Formula & Symmetry & System & Method & Remark & Result & experimental value \\
\hline
CaPd2Si2 & I4/mmm & - & PBEsol & - & density of states within about 0.2 eV of the Fermi energy 0.513 states/eV per atom & - \\
GaSe & P63/mmc & - & PBE & - & density of states within about 0.2 eV of the Fermi energy 0.327 states/eV per atom & - \\
Sn$_{2}$HgAu$_{9}$ & #5 & (100) face, slab thickness = 8.7 Å & PBE+D3(BJ) & - & density of states within about 0.2 eV of the Fermi energy 0.318 states/eV per atom & - \\
hcp Zn & P63/mmc & (0001) surface, 9.9 Å film & MS2 & doubtful & density of states within about 0.2 eV of the Fermi energy 0.185 states/eV per atom & - \\
tetragonal iron telluride & - & - & r²SCAN & - & density of states within about 0.2 eV of the Fermi energy 0.543 states/eV per atom; average Fermi velocity 4.334 10⁵ m/s; electron spin polarization in an energy window around E$_{F}$ 31.57 %; maximum site-projected spin moment 2.536 Bohr magnetons & ordered moment 2 μB (for Fe, approximate, slightly off-stoichiometric) \\
PdAu & P2/m & (001) surface, 11.5 Å film & PBEsol & doubtful & density of states within about 0.2 eV of the Fermi energy 0.802 states/eV per atom & - \\
NbTiN$_{2}$ & #187 & - & PBEsol & - & density of states within about 0.2 eV of the Fermi energy 0.634 states/eV per atom; average Fermi velocity 2.427 10⁵ m/s; maximum site-projected spin moment 0.000 Bohr magnetons & - \\
Ni$_{2}$Ge (dinickel germanide) & #194 & - & PBE & - & density of states within about 0.2 eV of the Fermi energy 0.594 states/eV per atom & - \\
GaBi (gallium bismuthide) & #129 & (100) face, slab thickness = 9.3 Å & PBE & - & density of states within about 0.2 eV of the Fermi energy 0.424 states/eV per atom & - \\
Ni$_{2}$B (dinickel boride) & #140 & (101) face, slab thickness = 4.8 Å & PBEsol & - & density of states within about 0.2 eV of the Fermi energy 0.516 states/eV per atom & - \\
AuCa$_{3}$ & #62 & (100) face, slab thickness = 7.8 Å & PBE & doubtful & density of states within about 0.2 eV of the Fermi energy 0.706 states/eV per atom & - \\
ordered Si$_{0.75}$Ge$_{0.25}$ & #9 & (010) face, 13.4 Å layer with hydrogen surface passivation & PBEsol & doubtful & density of states within about 0.2 eV of the Fermi energy 0.043 states/eV per atom & - \\
TiSi (titanium monosilicide) & #65 & (100) face, slab thickness = 7.3 Å & PBE & - & density of states within about 0.2 eV of the Fermi energy 0.731 states/eV per atom & - \\
WZrTe$_{8}$ & #89 & (100) face, slab thickness = 6.5 Å & revPBE & - & density of states within about 0.2 eV of the Fermi energy 0.763 states/eV per atom & - \\
In$_{3}$K & #225 & (110) face, slab thickness = 8.0 Å & PBE & doubtful & density of states within about 0.2 eV of the Fermi energy 0.431 states/eV per atom & - \\
PtAuSn8 & C222 & (100) surface, 9.7 Å film & r²SCAN & doubtful: the cells may differ in a second way, such as a distortion that only some of them made, so their differences needn't come from the stated change & density of states within about 0.2 eV of the Fermi energy 0.474 states/eV per atom & - \\